First-principles data

Sb₄Se₃Te₂S (Pm, no. 6) was studied in PET-OMat-S+D3(BJ) (machine-learned potential), where its heat of formation equals -0.22 eV/atom. Ga₂PAs (112̄0) (P3m1, no. 156) (7.8 Å film) was studied in DFT-PBE (remark: doubtful: it includes the strain energy of another functional's geometry), where its surface formation energy equals 0.53 J m-2. Within DFT-PBEsol, Ti₂HfN₃ (110) (I4/mmm, no. 139) (6.5 Å film) is found to have a WF of 2.65 eV. Within DFT (LDA), Zr₂Hf₂CN₃ (112̄0) (P3̄m1, no. 164) (7.9 Å film) is found to have a WF of 3.26 eV. zinc-blende ZnTe (110) (17.5 Å film) was studied in HSE06@PBE, where its calculated energy gap equals 2.20 eV. Measurements on bulk ZnTe (sphalerite, F-43m) find a band gap of 2.2 eV. Within PBE+D3(BJ), an isolated sheet of CdCl₂ (R3̄m, no. 166) (5 layers) is found to have a cleaving energy of 0.20 J m-2. Mg₄S₂TeSe (Pm, no. 6) was studied in DFT-r2SCAN, where its calculated energy gap equals 2.40 eV. A neutral Ge vacancy (4-fold site) in Ge₄SnSiN₈ (R3m, no. 160) (28-atom cell) was studied in DFT-PBEsol, where its net spin magnetization integrated over the cell equals 4 μB and its maximum atom-resolved spin moment equals 0.605 μB. GeSi₂N₄ (Pm, no. 6) was studied in PET-OMAD-S (machine-learned potential), where its heat of formation equals -0.88 eV/atom. Within MS2, a sheet of InS is found to have an ionization energy of 5.89 eV. Within DFT-r2SCAN, MoTaN₂ (112̄0) (P3m1, no. 156) (6.1 Å film) is found to have a DOS within ~0.2 eV of E_F of 0.367 states/eV per atom. A neutral Al vacancy in rhombohedral AlBiO₃ (R3c, no. 161) (40-atom cell) was studied in DFT-HSE06 (remark: doubtful: differences from other cells or methods may come from unequal k-meshes, smearings or other settings), where its net spin magnetization integrated over the cell equals 1 μB and its maximum atom-resolved spin moment equals 0.082 μB. Zn₄SeS₃ (P4̄3m, no. 215) was studied in Stillinger-Weber (force field), where its volume per atom equals 20.8 A^3/atom. Hg₂Cd₃Te₅ (100) (I4̄m2, no. 119) (4.6 Å film) was studied in DFT-PBEsol, where its mean NN distance equals 2.748 Å, its slab thickness between the outermost nuclei equals 2.918 Å and its min. internuclear distance equals 2.745 Å. AlGaSb₂ (P3m1, no. 156) was studied in DFT-PBEsol, where its lattice constant a equals 4.328 Å and its unit-cell edge length c equals 21.40 Å. Within DFT (LDA), an isolated sheet of Nb₂PdS₆ (C2/m, no. 12) (2 layers) is found to have a DOS within ~0.2 eV of E_F of 0.166 states/eV per atom. A thin (100)-oriented layer of AlMnGe (about 10 Å thick, with Cr for the outermost Mn) was studied in DFT-PBE, where its mean NN distance equals 2.517 Å, its thickness excluding van der Waals radii equals 8.049 Å and its substituent–host nearest-neighbor distance in the film equals 2.489 Å. NbAs₂ (010) (C2/m, no. 12) (5.1 Å film) was studied in DFT-PBEsol, where its WF equals 4.28 eV. TiO₂ (001) (Pnma, no. 62) (18.0 Å film) was studied in DFT-PBE, where its EA equals 3.89 eV. As measured, TiO2 (rutile, P42/mnm) has an electron affinity of 3.9 eV (approximate). Within PET-MAD-S 1.6 (machine-learned potential), NbTiZrN₃ (010) (Imm2, no. 44) (6.6 Å film) is found to have a surface formation energy of 1.19 J m-2. Within DFT-PBE, TaAlO₄ (C2/c, no. 15) (remark: doubtful: it includes the strain energy of another functional's geometry) is found to have a heat of formation of -2.90 eV/atom. Pb replacing Ga (site 3 of 3) in AlGa₅As₃Sb₃ (R3, no. 146) (1 in 10) was studied in DFT-PBEsol, where its lattice constant a equals 7.273 Å, its unit-cell edge length c equals 20.82 Å, its avg. dopant–NN distance (4 neighbors) equals 2.841 Å and its relative variation of the volume per atom equals 3.037 %. ScLa₃ (Pm3̄m, no. 221) was studied in MACE-MPA-0 (machine-learned potential), where its volume per atom equals 33.8 A^3/atom. Within LAK, Bi replacing Te (site 1 of 4) in Cd₅STe₄ (Cm, no. 8) (1 in 12) (remark: doubtful: the moment doesn't fit the electron count, so bands are partly filled on this k-mesh) is found to have a calculated largest gap near E_F of 0.273 eV and a calculated highest occupied to lowest unoccupied eigenvalue gap of 0.000 eV. The (110) surface of orthorhombic tridymite (SiO2) (C2221) (4.4 Å film) was studied in HSE06@PBE, where its ionization energy equals 9.71 eV. As measured, SiO2 (amorphous) has an ionisation energy of 9.4 eV. Al₄GeO₈ (001) (C2/m, no. 12) (22.8 Å film) was studied in SevenNet-0 (machine-learned potential), where its surface formation energy equals 1.33 J m-2. Within DFT-PBEsol, the (010) surface of KScBr4 (Cmmm) (15.9 Å film) is found to have an EA of 3.98 eV. The (100) surface of In2GaSb2As (Imm2) (8.8 Å film) was studied in PET-OMAD-S (machine-learned potential), where its surface formation energy equals 0.42 J m-2. B replacing C (next to 3 Hf and 3 W) in Al₂WHf₃C₂ (P3m1, no. 156) (1 in 8) was studied in DFT-PBEsol, where its lattice constant a equals 3.177 Å, its unit-cell edge length c equals 14.08 Å, its avg. dopant–NN distance (6 neighbors) equals 2.223 Å and its relative variation of the volume per atom equals 0.549 %. Within DFT-PBE, the (11-20) surface of TiWTaC3 (P3m1) (9.2 Å film) is found to have a WF of 4.17 eV. AlZnMn₂ (110) (P4/mmm, no. 123) (5.7 Å film) was studied in DFT (LDA), where its DOS within ~0.2 eV of E_F equals 0.847 states/eV per atom, its spin polarization near the Fermi level equals -43.46 % and its maximum atom-resolved spin moment equals 3.085 μB. MnSe (101̄0) (P6₃/mmc, no. 194) (9.8 Å film) was studied in MACE-MPA-0 (machine-learned potential) (remark: not the ground state), where its surface formation energy equals 0.41 J m-2.